Simulation summary

## CdBr2, freestanding sheet
PBE0@PBE results
VBM depth below vacuum: 8.40 eV

## CaSnF2I2, freestanding sheet
LDA results
remark: doubtful
VBM depth below vacuum: 6.03 eV

## WTe2, sheet, +0.8% uniaxial strain in its plane, at right angles to a shortest lattice vector
r2SCAN results
VBM depth below vacuum: 4.82 eV

## CdZnCl4, sheet, +1% biaxial strain in its plane
PBE results
VBM depth below vacuum: 7.96 eV

## GeBiSbTe4, freestanding sheet
PBE results
VBM depth below vacuum: 5.05 eV

## SnS, freestanding sheet, under an in-plane biaxial strain of +0.75%
r2SCAN results
remark: doubtful: it relaxed to a cell whose proportions differ from the given one's by over 8%
VBM depth below vacuum: 5.06 eV

## WSe2, freestanding sheet
PBE results
VBM depth below vacuum: 5.06 eV

## Sc2Se2Te, freestanding sheet
RPBE results
VBM depth below vacuum: 5.59 eV

## Sn2ZrS6, freestanding sheet
PBE results
VBM depth below vacuum: 6.88 eV

## GaSe, freestanding sheet
LDA results
VBM depth below vacuum: 5.89 eV

## WSSe, freestanding sheet
HSE06 results
remark: doubtful
VBM depth below vacuum: 6.17 eV

## MoO3, sheet
HSE03 results
VBM depth below vacuum: 9.42 eV